Calculated properties

r²SCAN predicts that VCrC [P21/c] has a shortest Cr–C distance of 1.97 angstrom and a shortest V–C distance of 2.00 angstrom. r2SCAN+rVV10 gives C11H8Cl2N2OZn [C2/c] an energy separation between the two highest valence bands of 0.09 eV. r²SCAN gives MgPtAuZn [I-4m2] an ε2^inter(0.5 eV) of 47, an ε2^inter(0.75 eV) of 37, an ε2^inter(1 eV) of 19, an ε2^inter(1.25 eV) of 14, an ε2^inter(1.5 eV) of 13 and an ε2^inter(2 eV) of 9.7. r²SCAN gives Au2InTe [P4/mmm] a shortest Au–In distance of 2.85 angstrom and a shortest Au–Te distance of 2.85 angstrom.